Computed values

We ran HSE06//r2SCAN+rVV10 on a-SiO2 (free OH termination) + 2.8 HF(ads)/nm² in a rearranged geometry (surface area of 1.45 nm² per cell) (remark: a rebuilt layer, which a real surface needn't reach; one patch of a glass that a learned potential made) and found that its lowest unoccupied level of the slab's upper half (relative to vacuum) is -1.69 eV.